Calculated properties

low-density a-InGaZnO4 model with ρ = 5.53 g·cm⁻³, Zn atom (bonded to 5 O at 1.90 to 2.27 Å), defect-free quenched configuration #4 | r2SCAN meta-GGA (remark: such values missed their lab check; a learned potential made the glass) | C_Q (e²qQ/h) of ⁶⁷Zn -21.4 MHz | ηQ 0.66
zirconium-doped Pca2_1 HfO2 (50% of cation sites) with the dopants filling neighbouring cation planes perpendicular to the polar c axis successively, free of stress, Hf16Zr16O64 per cell, coherent 180° polarization switching through the tetragonal (t) phase | DFT-LDA (remark: the same calculation in r2SCAN+rVV10 missed its lab check; real films switch at far lower fields) | Ec (intrinsic, max. path slope, forward) 14.5 MV/cm | backward intrinsic coercive field (maximum-slope estimate from the switching path) 14.5 MV/cm
the gas-phase dissociative electron attachment e⁻ + SiF3Br → SiF3⁻ + Br | CCSD(T)//ωB97X-D3(BJ) (remark: not checked against measurements) | 0 K thermochemical threshold energy 1.86 eV
the gas-phase reaction cyclo[CH(CH3)CH2CH2CH2CH2] → cyclo[CH(CH3)CH2CH2CHCH] + H2 | PBE0-D3(BJ) (remark: not checked against measurements) | reaction enthalpy at 298 K 127.5 kJ mol⁻¹ | ΔS_reaction (T = 298 K, P = 1 bar) 123 J/(mol K)
ordinary In-O bond in the near-interface region of a-SiO2 on a-InGaZnO4, model 2, 0.4 Å into the amorphous SiO2 from interface 1, total charge 0, reaction: among the atoms of In-O + HCl, a step that breaks In-O, In-O and In-O and forms In-O, In-O, In-Cl and Zn-O | RPBE (remark: one path at one site in one model; a more direct path may be much lower; an end point may not be fully relaxed; may include a change elsewhere in the stack; not checked against measurements) | forward energy barrier 0.50 eV | reverse activation energy 0.64 eV
the reaction Ir(cod)* → Ir* + cod* on Al/Ir-terminated IrAl(110), cod: 1,5-cyclooctadiene | RPBE//rev-vdW-DF2 (remark: a much lower path may exist; DFT didn't follow the whole path) | forward barrier Ea,fwd, referenced to the adsorbed reactant 2.74 eV
first transition state in the aqueous cleavage of the Si-O bond of Si(OH)2-O in the ring Si(OH)2O(Si(OH)2O)2 (a cluster model of strained SiO2) by HF with H3O⁺, 3 further explicit waters, etchant at 1 mol/L, its parts already together, associative path; at this point: Si-F forms and H transfer | B3LYP-D4/C-PCM | Si–O distance to the leaving group 1.680 angstrom | imaginary frequency magnitude 190 cm-1 | internuclear distance of the nascent Si–F bond 2.168 angstrom | forming bond–leaving group bond angle 177 deg
Ta2C (P-3m1), Ag migration by the vacancy mechanism, on Ta's site, paired with a vacancy of Ta | r2SCAN meta-GGA (remark: not checked against measurements; activation energies built on it missed their lab check) | migration barrier within the (001) plane 3.63 eV | upper bound on the migration barrier for three-dimensional diffusion 4.85 eV | highest saddle-point energy for solute jumps, relative to the most stable solute–vacancy pair 2.32 eV
aqueous Si–H cleavage reaction between NH3 and Si(OSiH3)3-H (a molecular model of the native oxide layer on Si), 3 additional explicit waters, etchant concentration 1 mol/L, associative mechanism, alternative to the lowest-energy path located | PBE0-D3(BJ)/SMD//B3LYP-D4 (remark: this method missed its lab check) | ΔG‡(25 °C, largest rise from reactants or any earlier minimum) 130.8 kJ mol⁻¹
Si (Fd-3m), ordered B-for-Si substitution (1 per 16 Si sites), neutral Si15B supercell, space group F-43m, uniaxial tension along [111], all other stress components relaxed | HSE06 on r2SCAN geometries (remark: not checked against measurements; a rough estimate, from a coarse k-mesh; earlier instabilities weren't tested) | theoretical tensile strength (estimated at the strain of the r2SCAN stress peak) 23.5 GPa
SrTl (Pm-3m) | DFT (PBEsol) | lattice parameter along the a axis 4.019 angstrom; vs experimental value: a = 4.032 Å (CsCl type (B2), X-ray diffraction)
W on the Mo sublattice in 2D Janus MoSSe (2H, free-standing monolayer) | rev-vdW-DF2 | q at EF = E_VBM + Eg/2 0.00 e
wurtzite AlN with Li on 4.17% of the cation sites and Si on 8.33% of the cation sites, stress-free, one quasi-random Al42Si4Li2N48 cell | HSE06 hybrid DFT (remark: the same calculation in r2SCAN+rVV10 missed its lab check) | ε∞ perpendicular to c 4.14 | ε∞,∥ 4.31
SiC (F-43m), (110) antiphase boundary, periodic faults 30 Å apart, after lateral sliding from ideal registry, at +3% strain along the plane normal, accounting for work done against the constant tensile load | TASK on r2SCAN geometries (remark: not checked against measurements; a shift away from the gap comes only from the repetition; not converged with the faults' spacing) | calculated band gap reduction 0.715 eV | ΔEv relative to the perfect crystal 0.751 eV | conduction band offset relative to the perfect crystal (positive upward) 0.037 eV
rutile TiO2 with 2 Y for Ti and 1 O vacancy in 8 formula units, lowest arrangement found, (001) film at -2% biaxial strain, space group Imm2, the ideal rutile cell's axes a ≤ b | DFT (PBEsol) (remark: the same calculation in r2SCAN+rVV10 missed its lab check; r2SCAN+rVV10 missed a lab check of how strain shifts anatase's soft mode; undoped rutile TiO2 comes out much too soft) | soft-mode frequency along the a axis 44 cm-1 | soft TO mode frequency for E ∥ b 44 cm-1 | soft-mode frequency (E ∥ c) 69 cm-1 | relative contribution of the soft mode to the lattice dielectric constant along a 0.27 | soft-mode fraction of the ionic dielectric constant along b 0.27 | c-axis soft-mode contribution normalized to the c-axis ionic dielectric constant 0.29
a-Al2O3 (7.2 OH/nm²), reaction [C6H6N]* + Mo(NtBu)2(NMe2)2 → NMe2* + [C6H6N]Mo(NtBu)2(NMe2) (Mo(NtBu)2(NMe2)2 = bis(tert-butylimido)bis(dimethylamido)molybdenum) at a full inhibitor layer of aniline (bound by aniline + OH* → C6H6N* + H2O; 4.5 per nm²), A = 1.11 nm² per cell | rev-vdW-DF2//r2SCAN+rVV10 (remark: not checked against measurements; a higher saddle may lie on the way; a surface atom is drawn up, over an unknown barrier; an inhibitor lifts off the surface, over an unknown barrier; from a constrained structure, not a true saddle; includes a rearrangement of the surface; one patch of a glass that a learned potential made; the slab has a lower form; the top may be a constrained point on the way into the layer) | transition-state energy relative to the separated reactants 2.38 eV
the gas-phase dissociative electron attachment e⁻ + Ru(iPrCp)2 → Ru(iPrCp)⁻ + iPrCp | r2SCAN-D4//ωB97X-D3(BJ) (remark: not checked against measurements; a ground state's spin is unsure) | 0 K thermochemical threshold energy 5.19 eV
MoSi2 (I4/mmm), Ru_Si center | r2SCAN meta-GGA (remark: not checked against measurements) | ΔEf relative to the most stable Ru site (Mo-rich limit set by E_f = 0 for a native defect) 0.00 eV | ΔEf relative to the most stable Ru site (Si-rich limit set by E_f = 0 for a native defect) 8.30 eV | formation energy above that of the most favorable Ru site, for chemical potentials at the middle of their allowed range 3.87 eV
electron-impact dissociative attachment of AlF3(C2H4) gas forming AlF2(C2H4) and F⁻ | r2SCAN-D4//ωB97X-D3(BJ) (remark: not checked against measurements) | 0 K thermochemical threshold energy 2.77 eV
amorphous In-Ga-Zn-O (In:Ga:Zn = 4:2:3), Zn atom (bonded to 4 O; 3.92 Å from the defect) at interstitial H (charge -1; as H on metal; nearest metals In at 1.8 Å, In at 2.0 Å, Ga at 2.1 Å, In at 2.6 Å and In at 3.5 Å) | LAK on r2SCAN geometries (remark: such values missed their lab check; a learned potential made the glass; usually not the lowest form at this charge) | C_Q (e²qQ/h) of ⁶⁷Zn -17.9 MHz
amorphous indium zinc oxide with an atomic In:Zn ratio of 1:3, O atom (neighbours Zn at 1.92 Å (which has 4 O), In at 2.23 Å (6 O), In at 2.24 Å (5 O), In at 2.38 Å (6 O)), sample 2, generated by quenching, no defect introduced, smeared by 1 eV, energy axis anchored to the peak position measured for ZnO | r2SCAN with a full core hole (remark: such values missed their lab check; a learned potential made the glass) | O K-edge absorption threshold (taken at a cross-section of 0.25 Mb) 531.58 eV | O K-edge XAS intensity-weighted average energy (IWAE, 528–548 eV) 538.06 eV | O K-edge NEXAFS peak position (1st of 2) 533.2 eV | O K-edge XAS peak position (peak 2 of 2) 538.0 eV
low-cristobalite SiO2 (101) facet terminated by single silanols at 4.9/nm², surface O atom (bonded to H and Si, and to Ta of the adsorbate; donating an H bond to O; level with the adsorbate-free surface's top heavy atom) beside the adsorbed product of the step Ta-O-H* + Hf(NMe2)4 → Ta-O-Hf(NMe2)3* + HNMe2 (earlier: TaCl5 binds at O-H and loses Cl as HCl, then H2O replaces the grafted group's Cl with OH, releasing HCl (four times)), 0.61 nm⁻² coverage | HSE06 ΔSCF on r2SCAN+rVV10 geometries (remark: its lab check passed, but had no case like this; the product may have lower forms) | O 1s XPS binding energy referred to the vacuum level of the surface before adsorption and calibrated to a single measured peak 538.48 eV | O 1s binding energy shift relative to the substrate peak 0.52 eV
MoO2F* dissociation to MoO2* + F* on C/Mo(110) with 7.1 C atoms/nm², in-plane cell area 1.12 nm² | RPBE//rev-vdW-DF2 (remark: this method puts whole depositions too far uphill; the surface itself rearranges; the layer rearranges into a higher form than its reference, and a lower one may exist; the layer has a lower arrangement that the search missed; the search may have missed a lower arrangement of the layer; may include a further rebuilding of the surface) | reaction energy relative to isolated adsorbed species, without coadsorbate interactions -1.00 eV
hydrogen-terminated Ge(111) surface, reaction SnCl4(g) + H* → SnCl3* + HCl(g) (exchange with a surface group; the two bonds swap partners) at a surface Ge atom, A = 1.25 nm² per surface cell | r2SCAN+rVV10 (remark: not checked against measurements; a lower path may exist) | activation barrier from the adsorbed state 1.49 eV | transition-state energy relative to the separated reactants 1.16 eV | reverse barrier from the adsorbed products 1.86 eV | effective energy barrier including the desorption step (largest climb from any state to any later state) 1.49 eV
a-Si2N2O surface with 1.7 NH2 nm⁻², 3.4 OH nm⁻² and 3.4 NH nm⁻², reaction AsH3 → AsH2* + H* (with the H going to the surface's N or O, opening one of the surface's Si-N bonds), A = 1.18 nm² per cell | r2SCAN+rVV10 (remark: one patch of a glass that a learned potential made; the slab has a lower form) | q_Bader of the reacting Si atom at the transition state 3.19 e | q_Bader of the reacting N atom at the transition state -1.70 e | q_Bader of the reacting As atom at the transition state -0.05 e | q_Bader of the reacting H atom at the transition state 0.44 e
NH2/NH3-terminated GaN(0001) (3:1 ratio, all surface Ga atoms capped), band of the wag of NH2 bonded to Ga (mixed with the rock of NH2 bonded to Ga; the highest in wavenumber of 3 such; 6 modes per cell), in-plane cell area of 1.0 nm² | DFT (PBEsol) (remark: not checked against measurements; the slab has an unscreened polarization field) | IR intensity per cell with the field normal to the surface 59 km/mol
H abstraction from adsorbed SiH2OC(CH3)(CHC(CH3)(O)), giving SiHOC(CH3)(CHC(CH3)(O))* + H*, on Ru(0001) | optB88-vdW//rev-vdW-DF2 (remark: the same calculation in rev-vdW-DF2 missed its lab check) | forward barrier Ea,fwd, referenced to the adsorbed reactant 0.04 eV
gas-phase reaction BiCl2(hmds) → BiCl2 + hmds, hmds: bis(trimethylsilyl)amido | a collision-limit estimate on ωB97M-V//PBE0-D3(BJ) (remark: not checked against measurements) | upper limit of log10 k∞ (k∞ in s⁻¹) at 200 °C -7.8 | upper limit of log10 k∞ (k∞ in s⁻¹) at 300 °C -2.8 | upper limit of log10 k∞ (k∞ in s⁻¹) at 400 °C 0.7
trivalent Si center back-bonded to two N atoms and one O atom near the Si(001)/Si2N2O interface, 3.4 Å into the amorphous Si2N2O from interface 2, total charge 0, reaction: Si-H + H2O → Si-OH + H2 | r2SCAN + harmonic transition-state theory (remark: one path at one site in one model; only H's modes are counted; no tunnelling; not checked against measurements) | H/D KIE for the forward step at 125 °C 4.6 | H/D KIE for the forward step at 400 °C 2.7 | hydrogen-to-deuterium isotope effect on the backward reaction rate at 125 °C 1.4 | hydrogen-to-deuterium isotope effect on the backward reaction rate at 400 °C 1.7
Si0.5Ge0.5(100)-(2×1) precovered with 1 ML Cl (one per dimer atom), after adsorptive uptake of 13.1 O/nm², removal of one surface atom as GeO(g), surface area of 1.23 nm² per cell | HSE06//r2SCAN+rVV10 (remark: not checked against measurements; a rebuilt layer, which a real surface needn't reach; an upper bound; one random arrangement of the alloy) | energy of removal at the most favourable site found, using surface ligands where any are needed 4.21 eV
Al2Y (Fd-3m), Al excess of 0.2 at.% | RPBE + dilute-defect thermodynamics (remark: the same calculation in r2SCAN missed its lab check on diffusion in compounds; a lower path may exist) | Q_eff (300 °C, Y interstitial, formation + migration) 7.20 eV
the gas-phase dissociative electron attachment e⁻ + AlH(iBu) → AlH⁻ + iBu | B2GP-PLYP-D3(BJ)//ωB97X-D3(BJ) (remark: not checked against measurements) | 0 K thermochemical threshold energy 1.69 eV